With LDA, we obtain for a freestanding sheet of Sn$_{3}$Ge$_{5}$S$_{4}$Se$_{4}$ (biaxial in-plane strain ε = +2%) a hole mass (harmonic mean over directions) of 0.264 m_e. Experimentally, YF3 (orthorhombic, Pnma) has a formation enthalpy of -410.7 kcal/mol (298 K). Calculations on yttrium trifluoride (YF$_{3}$) (Fm$\bar{3}$m, #225) with SevenNet-l3i5 (machine-learned potential) yield a formation energy of -3.8 eV/atom.